## transition state of the gas-phase abstraction Al(CH3CH(CH3)O)(CH3)2 + F → Al(CH3C(CH3)O)(CH3)2 + HF, via the spin-doublet route
ωB97X-D3(BJ) results
breaking carbon–hydrogen bond distance: 1.31 angstrom
Mayer bond order of the scissile carbon–hydrogen bond: 0.54
F-H distance (forming bond): 1.34 angstrom
MBO(F···H) for the bond being formed: 0.29

## [TaO(C₆H₄NO₂)(OH)₃]⁻ in aqueous solution, distorted octahedral, singlet, ligand bound by 1 carboxyl O and 1 ring N; ligand, in any protonation state: picolinate
ωB97M-V/SMD//B3LYP-D4 with no outer waters results
WBI of the Ta–O bond to the ligand's carboxyl group: 0.42
Wiberg bond order between tantalum and the coordinated ring nitrogen: 0.22
Ta–oxo bond order (Wiberg): 1.62
lowest Ta–OH Wiberg bond index: 0.74
maximum Ta–OH Wiberg bond index: 0.78

## AlN(0001̄) with adsorbed H, reaction GaCH3(g) + H* → GaH(CH3)* (insertion in a surface bond) at a surface N atom, 3/4 ML H, 1.00 nm² supercell
transition-state theory on ωB97M-V//r²SCAN+rVV10 results
remark: not checked against measurements
lg(r/s⁻¹) per free surface site, gas → TS, 1 Torr, 1100 °C: 1.8
lg(r/s⁻¹) per free surface site, gas → TS, 1 Torr, 1350 °C: 2.0
lg(r/s⁻¹) per free surface site, gas → TS, 1 Torr, 1600 °C: 2.2
log10 of the rate constant in s⁻¹ from the adsorbed state at 1100 °C: 8.5
log10 of the rate constant in s⁻¹ from the adsorbed state at 1350 °C: 9.3
log10 of the rate constant in s⁻¹ from the adsorbed state at 1600 °C: 9.8

## 4H-SiC, interstitial Pt atom, 4H, q = -2
DFT-r2SCAN results
remark: such values missed their lab check; the frozen core may make Si's shifts 10 to 20% too large
Si 2p initial-state CLS (binding-energy scale, perfect-crystal reference) of one atom at a distance of 2.1 Å from the defect centre: -1.84 eV
Si 2p ΔBE (initial state, defective minus perfect crystal, 2-atom average at 2.3 Å from the defect center): -0.70 eV
Si 2p initial-state CLS (binding-energy scale, perfect-crystal reference) of one atom at a distance of 2.5 Å from the defect centre: -0.83 eV
Si 2p initial-state CLS (binding-energy scale, perfect-crystal reference) of one atom at a distance of 2.6 Å from the defect centre: -0.81 eV
Si 2p initial-state CLS (binding-energy scale, perfect-crystal reference) of one atom at a distance of 3.0 Å from the defect centre: -0.64 eV
Si 2p initial-state CLS (binding-energy scale, perfect-crystal reference) of one atom at a distance of 3.1 Å from the defect centre: -0.44 eV

## SiH₄* → SiH₃* + H* on CoSi(100) (Co/Si-terminated) with 1.3 nm⁻² of preadsorbed N,N'-diisopropylacetamidinate, 1.56 nm² cell, iPr-amd: N,N'-diisopropylacetamidinate
r²SCAN+rVV10//rev-vdW-DF2 results
remark: the same calculation in rev-vdW-DF2 missed its lab check on clean surfaces' barriers; it may split as it lands; the saddle has no imaginary mode on a rigid slab; the saddle is mainly another motion than the bond's breaking; the slab's lower magnetic state isn't used
activation barrier relative to the adsorbed reactant: 0.06 eV

## Co_2 on clean distorted-cubic TaN(100), lowest total energy among the structures sampled, no cluster-surface reaction
r²SCAN+rVV10 results
remark: this method missed its lab check; the intact adatom is only metastable; the slab's magnetism may be an artefact; a soft, vacancy-free slab, unlike the real crystal
per-atom dissociation energy of the supported cluster into isolated adatoms: 0.48 eV
dissociation energy for loss of one atom as an isolated adatom: 0.96 eV

## gaseous As(SiMe3)Cl2, name: dichloro(trimethylsilyl)arsine
G0W0@ωB97X-D3(BJ)//ωB97X-D3(BJ) results
binding energy of the occupied level numbered 7 from the HOMO, degenerate sets counted once: 13.8 eV
binding energy of the occupied level numbered 8 from the HOMO, degenerate sets counted once: 13.8 eV
binding energy of the occupied level numbered 9 from the HOMO, degenerate sets counted once: 14.3 eV
binding energy of the occupied level numbered 10 from the HOMO, degenerate sets counted once: 14.8 eV
binding energy of the occupied level numbered 11 from the HOMO, degenerate sets counted once: 15.9 eV
binding energy of the occupied level numbered 12 from the HOMO, degenerate sets counted once: 19.2 eV

## PtSe₂-supported PtSSe layer (S-Pt-Se bottom to top) in AbC AbC registry, sites labeled bottom to top, uppercase for anions and lowercase for cations, strained to the same lattice parameter
rev-vdW-DF2 with spin-orbit coupling results
remark: not checked against measurements
VBM relative to the vacuum level above (at 0.21 of the way from Γ to K): -4.782 eV
VBM weight on layer 1 from the bottom: 64 %
VBM weight on layer 2 from the bottom: 36 %
conduction band minimum (CBM) relative to the top-side vacuum level, at 0.52 of the way from Γ to M: -4.529 eV
layer 1 contribution to the CBM (layers counted from the bottom): 34 %
layer 2 contribution to the CBM (layers counted from the bottom): 66 %

## cubic Al [#225], pair of substitutional tungsten (replacing aluminum) and interstitial oxygen atoms, periodic simulation cell of 108 sites
RPBE on rescaled r²SCAN geometries results
remark: not checked against measurements; may not be converged with the k-mesh; only an order of magnitude, with no vibrational entropy
log₁₀ K_eq for the pairing reaction X + Y ⇌ XY at 100 °C (dilute limit, concentrations normalized per host atom): 1.7
log₁₀ K_eq for the pairing reaction X + Y ⇌ XY at 400 °C (dilute limit, concentrations normalized per host atom): 1.5

## wurtzite BeO [#186], interstitial Hf atom, in the most stable geometry along its diffusion pathway
DFT-r2SCAN results
remark: a rival form or path lies close; not checked against measurements
relaxation volume of the defect with charge +2, electron chemical potential at the VBM: 24.9 Å³
defect relaxation volume in charge state +2 at E_F = E_CBM: 40.7 Å³

## Mo3Al [Pm-3n], V migration by the vacancy mechanism, on Mo's site, paired with a vacancy of Mo
RPBE on r²SCAN geometries results
remark: not checked against measurements
impurity–vacancy binding energy (positive if attractive): -0.02 eV

## interstitial O near the interface of HfO2/SiO2 on Si(110), 1.1 Å into the amorphous HfO2 from interface 3, the second interface of SiO2 with HfO2, bonded to 3 Hf + 1 O at charge 0, bonded to 2 Hf at charge -2
DFT-HSE06 results
remark: one site in one model; one charge is only metastable; its depth differs with its charge; this method missed its lab check; includes rebonding
total mass-weighted displacement, 0/-2: 16.6 amu^½ Å

## hydroxylated monoclinic ZrO2(-111), with 4.5 bridging OH per nm², band of the Zr-O stretch of O bonded to Mo and three Zr (mixed with the Mo-O stretch of O bonded to Mo and three Zr; Zr-O stretch of O bonded to Mo and Zr; one mode per cell) at the reacting site after the step O-H* + MoO2Cl2 → O-MoO2Cl* + HCl, 1.3 nm² cell
r²SCAN+rVV10 results
remark: such values missed their lab check in r2SCAN+rVV10; the product may have lower forms; less sure, as it couples to atoms that were held
harmonic frequency: 526 1/cm
harmonic vibrational frequency upon H-to-D isotopic substitution: 522 1/cm

## non-crystalline In-Zn oxide of metal composition In:Zn = 1:5, Zn atom (with a share of the trapped electrons; neighbours O at 1.95, 1.95 and 2.07 Å; nearest metal In at 2.68 Å; 1.95 Å from the defect) at an O vacancy (charge 0; the missing O was bonded to 2 In and 2 Zn; nearest metals In at 1.2 Å, Zn at 2.0 Å, In at 2.5 Å, Zn at 2.7 Å and Zn at 3.6 Å)
DFT-r2SCAN results
remark: not checked against measurements; a learned potential made the glass; with the core hole its sign may differ
initial-state contribution to the Zn 1s binding energy shift from the average over Zn atoms in the defect-free film: 0.60 eV
initial-state contribution to the Zn 1s binding energy shift, referenced to the same atom with no defect present: 0.78 eV

## bilayer of GaSe-type GaInS2 (S-Ga-In-S from the bottom) on GaSe in AbbA BaaB stacking, sites labeled bottom to top, uppercase for anions and lowercase for cations, strained to the same lattice parameter
r²SCAN+rVV10 results
remark: not checked against measurements
VBM relative to the vacuum level above (at 0.14 of the way from Γ to K): -6.308 eV
VBM weight on layer 1 from the bottom: 70 %
VBM weight on layer 2 from the bottom: 30 %
E_CBM(Γ) − E_vac (top side): -4.481 eV
layer 1 contribution to the CBM (layers counted from the bottom): 9 %
layer 2 contribution to the CBM (layers counted from the bottom): 91 %

## non-crystalline In–Ga–Zn oxide with [In]:[Ga]:[Zn] = 4:1:1, In atom (bonded to 5 O; 2.45 Å from the defect) at an O vacancy (charge 0; the missing O was bonded to 4 In; nearest metals In at 1.8 Å, In at 2.0 Å, In at 2.4 Å, In at 2.7 Å and In at 3.6 Å)
DFT-r2SCAN results
remark: not checked against measurements; a learned potential made the glass; it may ionize in a larger cell; with the core hole its sign may differ
initial-state contribution to the In 1s binding energy shift from the average over In atoms in the defect-free film: 0.18 eV
initial-state contribution to the In 1s binding energy shift, referenced to the same atom with no defect present: 0.32 eV

## 2H-MoS2 [P63/mmc], N on S's site next to W on Mo's site, 2H polytype, at the measured lattice, charge -1, atom: Mo with 1 N at 2.03 Å and 5 S at 2.41 to 2.42 Å, 2.0 Å from the defect
r²SCAN ΔSCF results
remark: such values missed their lab check, which had only other elements
Mo 3d core-level shift (CLS) referenced to the ideal bulk crystal: -0.39 eV
initial-state Mo 3d binding-energy shift with respect to the pristine crystal: -0.42 eV
screening contribution to the Mo 3d binding-energy shift with respect to the pristine crystal: 0.03 eV

## wurtzite-type BeO with zinc substituted on 16.7% of the cation sites, cell relaxed to zero stress, single Be₄₀Zn₈O₄₈ SQS, all units switched together via the layered hexagonal phase
DFT (LDA) results
ferroelectric polarization P_s along c, half of the total reversal 2P_s: 118.1 μC/cm²

## gas-phase ligand exchange via proton transfer In(CH₃)₃ + CH₃C(O)OH → In(CH₃C(O)O)(CH₃)₂ + CH₄
PW6B95-D3(BJ)//ωB97X-D3(BJ) results
remark: the same calculation in ωB97M-V missed its lab check on activation energies
activation enthalpy at 298 K relative to the separated reactants on the singlet surface: -24.2 kJ mol⁻¹

## clean Si(001)-(2×1) surface, band of the Ge-H stretch of GeH2 bonded to Ge (one mode per cell) at the reacting site after the step Ge2H6(g) → Ge2H5* + H* (at the two atoms of one dimer (bare Ge and bare Ge)), simulation cell of 2.4 nm²
rev-vdW-DF2 results
remark: not checked against measurements; the product may have lower forms
IR intensity per cell with the field normal to the surface: 8.3 km/mol

## Al3Sc [Pm-3m], L12 structure, in shear on (001) along [100], other stresses relaxed
DFT-r2SCAN results
remark: not checked against measurements; approximate; only a few wavevectors were tested
true stress at the onset of the first instability (soft phonon mode): 10.7 GPa
engineering shear strain at which the crystal first becomes unstable: 23.4 %

## monoclinic HfO₂ [#14], Si incorporated on the Hf sublattice neighboring Nb incorporated on the Hf sublattice, net magnetization 1 μB (q = 0), 2 μB (q = -1), metastable geometry for q = -1
DFT-HSE06 results
remark: such barriers missed their lab check, and real ones can be far lower
classical electron capture barrier at charge 0 from the configuration coordinate diagram: 0.01 eV
E_b (Marcus), electron capture, q = 0: 0.01 eV

## borophosphosilicate glass with three B and two P to 14 Si (modelled as Si28B6P4O75), reaction B-O + CH3OH → B-OCH3 + H-O of one molecule with one B-O bond, lowest found in a search over such bonds
r²SCAN on r²SCAN+rVV10 geometries results
remark: barely checked against measurements; the glass is a bond-switching model; probably about 0.2 eV too low, to judge by coupled cluster on molecules
energy of the transition state with respect to the separated reactants (free molecule and glass): 0.67 eV

## non-crystalline In-Ga oxide of metal composition In:Ga = 1:1, In atom (bonded to 5 O; 3.10 Å from the defect) at interstitial H (charge +1; as a hydroxyl; nearest metals Ga at 2.5 Å, In at 2.7 Å, In at 2.7 Å, Ga at 2.8 Å and In at 3.1 Å)
DFT-r2SCAN results
remark: not checked against measurements; a learned potential made the glass; without the cell's charged background, about 0.2 eV higher per unit of positive charge; with the core hole its sign may differ
initial-state contribution to the In 1s binding energy shift from the average over In atoms in the defect-free film: 0.11 eV
initial-state contribution to the In 1s binding energy shift, referenced to the same atom with no defect present: 0.03 eV